Simulation summary

formula	space group	method	result
Ce<sub>2</sub>CdSb<sub>4</sub>	P-4m2, tetragonal	r2SCAN+rVV10	bulk modulus B 58 GPa
delafossite CuRhO<sub>2</sub>(01-12) surface	R-3m, rhombohedral	r²SCAN	E<sub>ads</sub> of CO (this calculation's functional) -1.95 eV